Computed values

At the PBEsol on HSE06 geometries level, a C interstitial defect in monoclinic zirconium oxide (q = +3, S = 1/2, approximately C1 symmetry) (remark: this charge is never the stable one) shows a total spin population on the C atoms of 0.52 electrons, a total spin population on the O atoms of 0.39 electrons and a total spin population on the Zr atoms of 0.08 electrons. According to r²SCAN on HSE06 geometries, the C-Ge pair (C_N–Ge_Si) in beta-silicon nitride (net charge 0, electron spin 1/2, host N site with 3 bonds to Si averaging 1.73 Å, symmetry close to Cs) has a total spin population on the C atoms of 0.74 electrons, a total spin population on the Ge atoms of 0.01 electrons, a total spin population on the N atoms of 0.23 electrons and a total spin population on the Si atoms of 0.03 electrons.